As3GaGeZn (space group Cm) | r²SCAN+rVV10 | magnetic moment per atom 0.00 μ_B/atom
Al3C3Lu (space group P63/mmc) | HSE06 hybrid DFT | magnetic moment per atom 0.00 μ_B/atom
Bi2INdO4 (space group P4/mmm) | r2SCAN meta-GGA (remark: 4f moments left out) | magnetic moment per atom 0.00 μ_B/atom
C4GdLa (space group Cmmm) | r2SCAN meta-GGA | magnetic moment per atom 0.00 μ_B/atom
Sm2Mo2C3 (space group C2/m) | r²SCAN+rVV10 (remark: 4f moments left out) | magnetic moment per atom 0.00 μ_B/atom
LiSr2NH2 (space group Pnma) | r2SCAN meta-GGA | magnetic moment per atom 0.00 μ_B/atom
Nb3Ge2 (space group P4/mbm) | DFT (PBEsol) | magnetic moment per atom 0.00 μ_B/atom
Gd2HfN3 (space group P-3m1) | r2SCAN meta-GGA (remark: the magnetic order is undecided) | magnetic moment per atom 0.00 μ_B/atom